Calculated properties

r²SCAN gives the (010) surface of Bi3AsS3 (P21/m) (4.1 Å film) an ionisation energy of 5.39 eV.